First-principles data

When In6NP5 in Pmm2 is calculated with PET-OMat-S (machine-learned potential), the atomic volume is 24 Å^3/atom. We ran r²SCAN on CaFe2S4 in #87 and found that its computed minimum direct band gap is 1.510 eV. When Ga6Se5S in #156 (pressure: 3 GPa) is calculated with GW (G0W0 from HSE06), the computed bandgap energy is 2.0 eV. We ran LDA on CaTl2Te4 in Cccm and found that its formation energy from the elements is -0.5 eV atom⁻¹. When Pd2InAl in #123 is calculated with MACE-MPA-0 (machine-learned potential), the lowest zone-center optical phonon frequency (negative if imaginary) is 74.67 cm-1. When NbNi2 in #191 is calculated with LAK, the N(E) within ~0.2 eV of EF is 1.332 states/eV per atom and the average Fermi velocity is 3.302 10⁵ m/s. We ran HSE06 on Pb6STe5 in #164 and found that its computed minimum direct band gap is 1.075 eV. We ran PBEsol on Na2LiN9 in #12 and found that its average distance from Na to its 6 nearest neighbors is 2.480 angstrom and its average distance from Li to its 6 nearest neighbors is 2.288 angstrom.